DFT results

Y3ScC2Se2 (No. 156), (11-20) surface, 3.7 Å film by HSE06 => EA 2.12 eV
Ba2PI (No. 166), (11-20) surface, 7.0 Å film by r2SCAN => EA 1.93 eV